{"compound": "LaPt2Ge", "space_group": "Cmcm", "method": "r²SCAN", "average volume per atom [Å³ per atom]": 20.7}
{"compound": "Mg3 Ni1 O4", "space_group": "No. 65", "method": "AK13", "maximum local spin moment [μ_B]": 1.638}
{"compound": "In2 Ti1 V3", "space_group": "No. 38", "method": "PET-OMat-S (machine-learned potential)", "Voigt–Reuss–Hill shear modulus [GPa]": 60.04, "VRH Young's modulus [GPa]": 153.4, "highest zone-center phonon frequency of the computed cell [cm⁻¹]": 259.7, "energy relative to the composition-weighted average of V2In and Ti2In in their I4/mmm forms [meV/atom]": 37.24, "ν (Hill average)": 0.277, "longitudinal sound speed in the polycrystalline material [km/s]": 5.254}
{"compound": "Fe1 I1 K2 O6", "space_group": "No. 225", "system": "neutral point defect V(Fe), 40-atom host supercell", "method": "PBEsol+DMFT", "remark": "not the ground state", "highest long-lived on-site d-electron moment in the paramagnetic (PM) phase [μ_B]": 4.083, "largest instantaneous d-electron local moment [μ_B]": 4.198}
{"compound": "Cd1 P1 S1 Se2", "system": "point defect Sb(Se) in a sheet, on 1 of 12 sublattice sites", "method": "PET-OMat-S (machine-learned potential)", "substitution energy [eV]": 1.58}
{"compound": "Mg7 N12 P4 Re1", "space_group": "No. 1", "system": "dopants on mutually distant sites", "method": "LDA", "net spin magnetization integrated over the cell [μ_B]": 6, "maximum local spin moment [μ_B]": 1.995}
{"compound": "Cr1 Ge1 Ta1", "system": "film with its surfaces parallel to the (10-10) planes, thickness ≈ 12 Å, indices referred to the ordered cell", "method": "GGA-PBEsol", "work function φ [eV]": 4.54}
{"compound": "Ge6 Ru7 Sc4", "space_group": "No. 229", "system": "point defect Si(Ge), on 1 of 12 sublattice sites", "method": "GGA-PBEsol", "substitution energy [eV]": -0.42}
{"compound": "O4 Ta1 Ti1", "space_group": "No. 13", "system": "(0 0 1) slab, 10.0 Å thick", "method": "HSE", "calculated band gap [eV]": 1.85}
{"compound": "B1 N2 Sc1", "space_group": "No. 12", "system": "(0 0 1) slab, 4.9 Å thick", "method": "r²SCAN", "remark": "doubtful: the gap is so narrow that the bands may be crossed or inverted", "calculated E_g (direct) [eV]": 0.259}
{"compound": "Al5 Co1 Cu4", "space_group": "No. 12", "system": "(0 1 0) slab, 6.0 Å thick", "method": "HSE", "calculated band gap [eV]": 0.00}
{"compound": "IrPS3Se", "space_group": "C2/m", "method": "LDA", "remark": "doubtful: it includes the strain energy of another functional's geometry", "ΔH_f [eV/atom]": -0.36}